DFT results

Co8 Fe1 Zr3 in R3m | DFT (r2SCAN) | nearest-neighbour spacing d(Co–Co) 2.40 Å | Zr–Co nearest-neighbor distance 2.73 Å | Fe–Co nearest-neighbor distance 2.76 Å